At the HSE level, Al6 In5 O18 Sm1 [Pmc21, #26] (remark: 4f moments left out) shows a magnetic moment of 0.00 Bohr magnetons per atom.
According to r²SCAN, Fe2Co4AlGe [R-3m] has a mass density of 8.11 g cm⁻³, an energy above the lowest-energy combination of other phases of -20 meV atom⁻¹, a cohesive energy per atom of 4.78 eV per atom and a total DOS at the Fermi energy of 0.16 per eV per atom.
According to GGA-PBEsol, Te1 Tm2 [P63/mmc, #194] has a modulus of rigidity of 37.1 GPa and a Young's modulus of 92 GPa.
According to r²SCAN, Ag1 Au1 O2 Pt1 [C2/m, #12] has a maximum local magnetic moment of 0.13 Bohr magnetons, a saturation magnetization of 0.01 T, a magnitude of the spin polarization at the Fermi level of 8 % and a FM stabilisation energy against the most favourable competing order of 8.6 meV per magnetic atom.